## aqueous [B(H2PO4)(OH)2], trigonal planar, singlet, ligand bound by 1 phosphoryl O, protonated at phosphoryl O ×2; ligand, in any protonation state: phosphate
ωB97M-V/SMD//B3LYP-D4 with no outer waters results
IAO charge on B: 1.01 e
Σq_IAO over the H2PO4 ligand: -0.37 e
mean IAO charge of the hydroxo ligands: -0.32 e
highest IAO charge on any H atom: 0.450 e